Calculated properties

* gaseous C6F6, name: hexafluorobenzene: ωB97M-V//ωB97X-D3(BJ) (remark: not checked against measurements) anion vertical detachment energy 1.46 eV
* β-Ga2O3:Ge (C2/m) with [Ge] = 3.2×10²¹ cm⁻³ (8.33% of the Ga sites), ordered neutral dopants, site CN = 4 (O neighbors), undoped-host lattice (r2SCAN), site sym. m, w/o SOC: LAK on r2SCAN geometries (remark: not checked against measurements; another form is close in energy, and other methods may prefer it; the Fermi level is uncertain) Fermi level above the conduction band edge 1.828 eV
* free-standing ZrO2 slab (parent phase: non-polar orthorhombic Pbcn, orientation: (111), cation layers: 5), indices defined for lattice constants 5.0, 5.6, 5.2 Å, nothing adsorbed: r2SCAN+rVV10 (remark: not checked against measurements; the Pbcn crystal isn't quite a minimum; it may have no barrier to the lower form; only metastable) spacing between cation layers 1 and 2 (counted from the surface, mean of both faces) 3.045 Å, spacing between cation layers 2 and 3 (counted from the surface, mean of both faces) 3.050 Å
* adlayer of NbCp on Si-terminated NbSi2(10-12), simulation cell of 1.53 nm² in the surface plane: rev-vdW-DF2 (remark: the program warned about an electronic state) work function (5.2 per nm²) 3.21 eV, mean Bader charge per adsorbate (5.2 per nm²) 0.34 e